Within HSE06, monoclinic Na<sub>6</sub>TaNbSe<sub>8</sub> (Pm) is found to have a volume of 32.6 Å³ per atom.
Within r2SCAN+rVV10, tetragonal MnI<sub>2</sub>·4H<sub>2</sub>O (P4/m) is found to have a density of 2.95 g/cm³, an energy above competing phases of 19 meV/atom and a cohesive energy of 3.43 eV/atom.
triclinic Na<sub>3</sub>Cu<sub>2</sub>V<sub>3</sub>F<sub>22</sub> (P-1) was studied in r2SCAN+U+rVV10, where its largest atomic moment equals 0.79 μB and its magnetisation equals 0.00 T.
Within HSE06+D3, trigonal GeS<sub>2</sub>Br<sub>6</sub>F<sub>6</sub> (P-3) is found to have a computed least direct gap of 3.56 eV and a density of 3.57 g/cm³.
Within r2SCAN, tetragonal NbW<sub>2</sub>O<sub>3</sub> (P4/mmm) is found to have a shear modulus of 123 GPa and a Young's modulus of 324 GPa.
tetragonal FeSe (P4/nmm) was studied in r2SCAN, where its net magnetic moment equals 0.00 μB per atom.
Within r2SCAN, NbCrH7 (C2/c) is found to have a largest atomic moment of 2.62 μB, a magnetisation of 0.00 T and a lead of parallel spins over the best other order of -38 meV per magnetic atom.
Within HSE06, CsMgIrF6 (Imma) is found to have a computed band gap of 3.77 eV.
HgF (I4/mmm) was studied in HSE06, where its computed least direct gap equals 3.64 eV.
Within r2SCAN+U, SrMgHf2O6 (Cmcm) is found to have a density of 7.48 g/cm³.
Within PBE, Ac2O2Se (Pnma) is found to have a density of 8.25 g/cm³, an energy above competing phases of 54 meV/atom and a cohesive energy of 6.23 eV/atom.
NaAlTe2 (Pna21) was studied in PBE, where its volume equals 35.4 Å³ per atom.